orthorhombic HgGa₂As₂ (Cmmm)
functional: PBEsol
remark: doubtful: it includes the strain energy of another functional's geometry
ΔHf: 0.07 eV per atom

orthorhombic HfRuTiN₃ (Imm2)
functional: r²SCAN
remark: doubtful: it includes the strain energy of another functional's geometry
ΔHf: -1.20 eV per atom

Ga2SeS (P-6m2)
functional: PBE+D3(BJ)
ΔHf: -0.64 eV per atom

cubic RePdAgIn (F4̄3m)
functional: PBE
ΔHf: 0.52 eV per atom

orthorhombic HfTaSi (Pnma)
functional: PBE
ΔHf: -0.69 eV per atom

trigonal MnCo₂ (P3̄m1)
functional: LAK
remark: doubtful: it includes the strain energy of another functional's geometry
ΔHf: 0.90 eV per atom

monoclinic Ag₃In₃SnSb (Pm)
functional: PBE
ΔHf: 0.03 eV per atom

orthorhombic LiScO₂ (lithium scandate) (Pnma)
functional: SevenNet-0 (machine-learned potential)
ΔHf: -2.98 eV per atom

cubic BaSrZrPbO₆ (F4̄3m)
functional: PBEsol
ΔHf: -2.56 eV per atom

hexagonal Nb₄N₂O (P6̄m2)
functional: MACE-MPA-0 (machine-learned potential)
ΔHf: -0.83 eV per atom

SiSn (C222)
functional: revTPSS
remark: doubtful: it includes the strain energy of another functional's geometry
ΔHf: 0.18 eV per atom

trigonal CuSnAl₂S₅ (P3m1)
functional: rev-vdW-DF2
ΔHf: -0.77 eV per atom